Computed values

Compound & Symmetry & System & Method & Remark & Result \\
\hline
HCOOH(ads) → CHOH(ads) + O(ads) on Ru(0001) with 1.3 nm⁻² of preadsorbed hexafluoroacetylacetonate & - & 1.59 nm² cell, hfac: hexafluoroacetylacetonate & harmonic transition-state theory on RPBE//rev-vdW-DF2 & - & log10 of the reverse rate constant in s⁻¹ at 300 °C, per site at unit coverages 1.7 \\
Ir1 O2 & P4$_{2}$/mnm, #136 & He at a vacancy trap on the O sublattice & DFT-r2SCAN & not checked against measurements & log₁₀ c$_{v}$ for 50% He trapping at 100 °C (c$_{v}$ in vacancies per host atom) -2.8; log₁₀ c$_{v}$ for 50% He trapping at 400 °C (c$_{v}$ in vacancies per host atom) -1.7; log₁₀ c$_{v}$ for 50% He trapping at 800 °C (c$_{v}$ in vacancies per host atom) -1.2 \\
dissociation of adsorbed N$_{2}$O into adsorbed NO and N on Cl-precovered Ir(111) (7.8 Cl atoms per nm²) & - & 1.03 nm² cell & harmonic transition-state theory on RPBE//rev-vdW-DF2 & the search may have missed a lower arrangement of the layer; an earlier saddle may be higher & log10 k$_{fwd}$ (s⁻¹) at 200 °C -7.3; log10 k$_{fwd}$ (s⁻¹) at 300 °C -4.2; log10 k$_{fwd}$ (s⁻¹) at 400 °C -2.0; log10(s$_{r}$) at 300 °C, with s$_{r}$ the reactive sticking coefficient without blocking by the layer -19.2 \\
amorphous SiO$_{2}$ surface with 4.1 OH nm⁻² & - & etch step (*O)SiF3 + HF(g) + NH3(g) → *OH + NH3(g) + SiF4(g) (HF breaking the last Si-O back bond, with NH3 as the proton's relay; once the site has reacted with 2 HF), at a site where one Si atom starts bonded to F at 1.57, F at 1.57, F at 1.57, O at 1.59 Å, 1.45 nm² cell & r2SCAN+rVV10 & a proton is already shared or passed in the adsorbed state; a structure isn't fully relaxed; one patch of a glass that a learned potential made; one site of one small amorphous model; the surface is metastable, as it has a lower form & zero-point energy correction to the co-adsorption energy of the reactant pair before reaction 0.21 eV \\
Pt(CH$_{3}$)$_{2}$(CO)$_{2}$* → Pt(CH$_{3}$)$_{2}$(CO)* + CO* on Pt(111) & - & - & RPBE//rev-vdW-DF2 & - & transition-state energy relative to the adsorbed reactant 0.09 eV; energy of the activated complex relative to the reactant in the gas phase -1.02 eV \\
W(110) + 0.9 F nm⁻² (terrace) & - & etch step *WF5 + *F → WF6(g) (the W is an adatom, and takes F from the terrace), 1.13 nm² cell & r2SCAN+rVV10 & its electronic state is in doubt; the initial surface has a lower form; the saddle may be that of another motion & ZPE correction to E$_{a}$ 0.02 eV \\
bare tetragonal SrTiO3(001), TiO2-ended & - & ordered monolayer of the amine C4H11N (R-NH2 → RNH2*, R = butyl) & r2SCAN+rVV10 on rev-vdW-DF2 geometries & not checked against measurements; a small difference, which magnifies errors & reaction energy ΔE$_{r}$ per molecule inserted into the monolayer (from 3.30 to 4.95 molecules/nm², negative if downhill) -1.1 eV \\
Cu(CH3NC(CH2)NCH3) adsorbed on Al/Cu-terminated θ-CuAl2(101) & - & - & r2SCAN+rVV10//rev-vdW-DF2 & the same calculation in rev-vdW-DF2 missed its lab check & reaction energy to form it from solid copper and gaseous CH$_{4}$, NH$_{3}$ and H$_{2}$ 4.16 eV \\
4H-SiC & - & defect pair of Si-site Sc and Si-site Ti (ScSi–TiSi), 4H polytype, charge -1, on the Si site with 4 C at 1.88 to 1.89 Å, atom: Sc with 4 C at 2.10 to 2.14 Å, part of the defect & PBEsol ΔSCF on r2SCAN geometries & such values missed their lab check, which had only other elements & Sc 2p BE shift referenced to the scandium-on-silicon defect with charge -1 0.06 eV \\
gaseous ScCl2(NMe2) & - & name: dichloro(dimethylamido)scandium & ωB97M-V//ωB97X-D3(BJ) & - & E(cation, optimized) − E(cation, neutral geometry) -0.58 eV; ΔE for anion relaxation from the neutral equilibrium structure -0.24 eV \\
Si2N2O & Cmc21 & Ni on Si's site, charge +1, spin 5/2, about C1 symmetry, nucleus: Si with 1 O at 1.61 Å and 3 N at 1.71 to 1.74 Å, 3.09 Å from the atom with the most spin, mean of 2 alike & PBEsol on HSE06 geometries & - & spin density integrated over the atom's Voronoi cell 0.011 electrons \\
Be-Hf co-doped wurtzite GaN with 4.17% Be and 4.17% Hf on the cation sites & - & stress-free, one quasi-random Ga44Be2Hf2N48 cell & DFT-HSE06 & this method missed its lab check & computed energy band gap (counting any defect levels) 3.27 eV \\
EtOH adsorbed on β-Si3N4(0001) with 6.0 Cl and 6.0 NH per nm² & - & coverage 0.67 per nm², reacted: split into C2H5O (on Si) and HCl (with Cl from the surface, unbound), 1 O-H bond opened & r2SCAN+rVV10 & not checked against measurements; other products may be lower & reaction energy for chemisorption from the gas, with reaction at the surface (negative = exothermic) -0.60 eV \\
GaN(10-10), with one F on each top Ga and one H on each top N & - & surface F atom (bonded to Si of the adsorbate; accepting an H bond from N; 0.7 Å above the adsorbate-free surface's top heavy atom) beside reacted SiMe3Cl (split into C3H9FSi (with F from the slab, with no bond to the surface) and Cl (on Ga)), coverage 1.01 per nm² & r2SCAN on r2SCAN+rVV10 geometries & other products may be lower & net Bader charge of the fluorine atom in the ground state -0.87 e; Bader charge of F with the core hole (hole charge included) -0.05 e \\
trifluoroacetylacetone (enol) adsorbed on bare monoclinic HfO2(-111) & - & coverage 0.76 per nm², reacted: split into C5H4O2F3 (on Hf) and H (on O), 1 O-H bond opened & r2SCAN+rVV10 & not checked against measurements; other products may be lower & reaction energy for chemisorption from the gas, with reaction at the surface (negative = exothermic) -3.08 eV \\
product-side complex of the gas-phase protolysis Ti(CH$_{3}$CH(CH$_{3}$)O)4 + HCOOH = Ti(CH$_{3}$CH(CH$_{3}$)O)3(HCOO) + CH$_{3}$CH(CH$_{3}$)OH & - & singlet & r2SCAN-D4//ωB97X-D3(BJ) & not checked against measurements & 298 K enthalpy referenced to the isolated reactants -76.7 kJ/mol \\